Simulation summary

With DFT-PBEsol, we obtain for TiZrBa2O6 (space group Amm2) a longest O–X distance (X = first-shell neighbor) of 2.114 Å.

With DFT-PBEsol, we obtain for Si2GeO6 (space group C222) (under 10 GPa pressure) a longest O–X distance (X = first-shell neighbor) of 1.712 Å and a volumetric change of -8.035 %.

Calculations on InGaO3 (space group C2/m) (at 4 GPa) with DFT-r2SCAN yield a longest O–X distance (X = first-shell neighbor) of 2.356 Å and a volumetric change of -2.414 %.

Calculations on PbBaO2 (space group Pma2) (+1% uniaxial deformation along [100]) with rev-vdW-DF2 yield a longest O–X distance (X = first-shell neighbor) of 2.247 Å and an average Poisson strain of -0.275 %.

With DFT (LDA), we obtain for Cu3BaO4 (space group Cmmm) ((001) biaxial strain, ε = +2%) a longest O–X distance (X = first-shell neighbor) of 1.969 Å and an ε⊥ (normal to the (001) plane) of -2.371 %.

With DFT-PBEsol, we obtain for ordered Sn0.75Si0.25O2 (space group Immm) a longest O–X distance (X = first-shell neighbor) of 2.062 Å.

With DFT-PBEsol, we obtain for sinoite (disilicon dinitride oxide) ((010) biaxial strain, ε = -2.4%) a longest O–X distance (X = first-shell neighbor) of 1.625 Å and an ε⊥ (normal to the (010) plane) of 1.024 %.

With DFT-PBEsol, we obtain for Ru2SrBaO6 (space group Imm2) (under 10 GPa pressure) a longest O–X distance (X = first-shell neighbor) of 1.962 Å and a volumetric change of -4.756 %.

Calculations on Zn2MgO3 (space group Cm) ((001) biaxial strain, ε = -1.6%) with DFT (LDA) yield a longest O–X distance (X = first-shell neighbor) of 1.955 Å and an ε⊥ (normal to the (001) plane) of 1.710 %.

Calculations on ordered Mg0.5Zn0.5O (space group Pmn2_1) (-1% uniaxial deformation along [010]) with DFT-PBE yield a longest O–X distance (X = first-shell neighbor) of 2.020 Å and an average Poisson strain of 0.338 %.

Calculations on WPO5 (space group Pnma) with DFT-PBEsol yield a longest O–X distance (X = first-shell neighbor) of 1.859 Å.

Calculations on CaV2O6 (space group C2/m) (-1% uniaxial strain along [001]) with DFT-PBEsol yield a longest O–X distance (X = first-shell neighbor) of 1.985 Å.

With DFT-PBEsol, we obtain for SrRuO3 (SRO) (space group Cmcm) (under 5 GPa pressure) a longest O–X distance (X = first-shell neighbor) of 2.019 Å and a volumetric change of -2.783 %.

Calculations on Ce3ZrO8 (space group C2/m) (-1.5% biaxial strain in the (100) plane) with DFT-PBEsol yield a longest O–X distance (X = first-shell neighbor) of 2.752 Å and an ε⊥ (normal to the (100) plane) of 1.777 %.

With DFT-PBE, we obtain for FePd2LiO4 (space group C2/m) ((010) biaxial strain, ε = +3%) a longest O–X distance (X = first-shell neighbor) of 2.070 Å and an ε⊥ (normal to the (010) plane) of -1.791 %.

Calculations on Hf3ZrO8 (space group Amm2) (+1.6% biaxial strain in the (001) plane) with DFT-PBE yield a longest O–X distance (X = first-shell neighbor) of 2.094 Å and an ε⊥ (normal to the (001) plane) of -0.589 %.

With DFT-r2SCAN, we obtain for RuNbO4 (space group Cmmm) ((010) biaxial strain, ε = -1%) a longest O–X distance (X = first-shell neighbor) of 2.035 Å and an ε⊥ (normal to the (010) plane) of 0.470 %.

With DFT-PBEsol, we obtain for Nb2TaK3O9 (space group Cm) ((100) biaxial strain, ε = -1%) a longest O–X distance (X = first-shell neighbor) of 2.115 Å and an ε⊥ (normal to the (100) plane) of 0.786 %.

With DFT-PBEsol, we obtain for GaZn2AgO4 (space group P2/m) (under 6 GPa pressure) a longest O–X distance (X = first-shell neighbor) of 2.222 Å and a volumetric change of -3.650 %.

Calculations on orthorhombic-I HfO2 (space group Pbca) (-0.8% biaxial strain in the (100) plane) with DFT-PBEsol yield a longest O–X distance (X = first-shell neighbor) of 2.202 Å and an ε⊥ (normal to the (100) plane) of 0.666 %.

With DFT-PBE, we obtain for InCuO (space group Pma2) a longest O–X distance (X = first-shell neighbor) of 1.873 Å.

With DFT-PBE, we obtain for NaO (sodium peroxide) (space group Immm) ((010) biaxial strain, ε = -2.4%) a longest O–X distance (X = first-shell neighbor) of 1.540 Å and an ε⊥ (normal to the (010) plane) of 1.482 %.

With DFT-PBEsol, we obtain for MgCd3Zn4O8 (space group Pm) (+2.25% uniaxial strain along [001]) a longest O–X distance (X = first-shell neighbor) of 2.225 Å and an average Poisson strain of -0.853 %.

Calculations on AuO2 (gold dioxide) (space group Fmmm) ((001) biaxial strain, ε = -3%) with r2SCAN+rVV10 yield a longest O–X distance (X = first-shell neighbor) of 1.947 Å and an ε⊥ (normal to the (001) plane) of 3.081 %.